Calculated properties

Within PBEsol, the (100) surface of LaSbTe (space group P4/nmm) (4.4 Å film) (remark: doubtful: it includes the strain energy of another functional's geometry) is found to have a surface formation energy of 0.6 J/m2. Zn3Hg3S4Se2 (space group P1) was studied in Stillinger-Weber (force field), where its Hill shear modulus equals 28.66 GPa, its VRH Young's modulus equals 76.20 GPa, its frequency of the highest optical mode at Γ in the computed cell equals 428.3 cm^-1 and its ΔE_mix vs. Cm Hg3S2Se and Cm Zn3S2Se equals 15.71 meV/atom.